Compound & Symmetry & Case & Method & Remark & Result \\
\hline
monoclinic Ga₂Si₂S₅O & #8 & - & PBEsol & doubtful & static k value 16.2 \\
Mg2SnZnO4 & P2/m & at 16 GPa & SCAN & doubtful: the gap is so narrow that the bands may be inverted & hole eff. mass (directional harmonic avg.) 0.750 m_0 \\
orthorhombic ordered Ga₀.₆₂₅Al₀.₃₇₅N & #38 & - & HSE06 & - & computed minimum direct band gap 3.802 eV \\
trigonal InMnVF₆ & #149 & uniaxial [11-20] strain of -2.4% & HSE06 & - & computed E_gap 3.10 eV \\
orthorhombic Ba₃Ag₃Cd₂InGe₆ & #22 & shear strain of +1.12% between the [010] and [100] directions & r2SCAN & - & D(E) averaged from about 0.4 eV below to about 0.4 eV above EF 0.246 states/eV per atom; energy relative to the unstrained structure 0.391 meV per atom; τ 0.462 GPa \\
orthorhombic HoSCl & #59 & uniaxial [001] strain of +1.5% & SevenNet-0+D3(BJ) (machine-learned potential) & - & energy relative to the unstrained structure 0.406 meV per atom; uniaxial tensile stress (negative in compression) 0.320 GPa \\
HfSn₂S₆ & - & sheet, strained +1.2% along both in-plane axes & r2SCAN & - & hole eff. mass (directional harmonic avg.) 0.412 m_0; energy relative to the unstrained structure 3.112 meV per atom; mean in-plane 2D stress (positive = tensile) 1.105 N/m \\
monoclinic Sb₃AsS₃ & #11 & - & PET-MAD-S 1.6 (machine-learned potential) & - & V/N 27.2 Å³ per atom \\
trigonal Na₂ThSb₂ & #164 & shear strain of +2.25% between the [1-100] and [11-20] directions & PBEsol & - & energy relative to the unstrained structure 1.111 meV per atom; τ 0.512 GPa \\
tetragonal TaNi₂Zn₃ & #123 & - & HSE06 & - & D(E) averaged from about 0.2 eV below to about 0.2 eV above EF 0.349 states/eV per atom \\
orthorhombic BaSr₃O₃ & #44 & +1% biaxial strain parallel to (001), zero out-of-plane strain & r2SCAN & - & hole eff. mass (directional harmonic avg.) 0.587 m_0; energy relative to the unstrained structure 1.201 meV per atom; average in-plane stress (tensile positive) 0.847 GPa \\
triclinic Cd₂Hg₂Te₃S & #1 & uniaxial [001] strain of -3% & r2SCAN & - & V/N 32.6 Å³ per atom \\